DFT results

tetragonal ZrAg2 intermetallic in I4/mmm, (100) facet, 7.0 Å film by HSEsol => work function 3.72 eV
monoclinic AgSn2Bi intermetallic in P2_1/m, (100) facet, 7.9 Å film by TASK => work function 3.72 eV